DFT results

The point defect Ru_Zr in monoclinic zirconia (No. 14) (charge +1, spin 3/2, about C1 symmetry, nucleus: Zr with 7 O at 2.04 to 2.25 Å, 3.2 Å from the atom with the most spin) was studied in PBEsol on HSE06 geometries (remark: hardly checked against measurements for such a metal; the isotropic part lacks core polarization), where its axial ⁹¹Zr hyperfine coupling b (A∥ = a + 2b) equals -1.16 MHz.